How well do first-principles methods describe YbBe13 (Fm-3c)?

Density. Experiment gives 3.651 g/cm³ (X-ray density). Calculations give 3.68 g/cm³ with r²SCAN.